crystal	space group	case	method	remark	result
YSeF	No. 194	-	r²SCAN	-	E_form -3.2 eV atom⁻¹
Sr2PtZn intermetallic	No. 11	-	BEEF-vdW	-	calculated band-gap energy 0.0 eV
magnesium selenide (MgSe2)	No. 12	(100) facet, 9.2 Å thick film	GGA-PBEsol	doubtful	work function 5.3 eV
vanadium palladium gold sulfide (V2PdAuS4)	No. 164	-	DFT-LDA	-	mean density of states in a window of roughly ±0.4 eV centred on EF 0.399 states/eV per atom